Calculated properties

Ca<sub>2</sub>ZrO<sub>3</sub> (space group C2/m) was studied in DFT (r2SCAN), where its E<sub>f</sub> equals -3.06 eV/atom.
Within DFT (r2SCAN), Sr<sub>2</sub>MgAlN<sub>3</sub> (space group P-1) is found to have an E<sub>f</sub> of -1.06 eV/atom.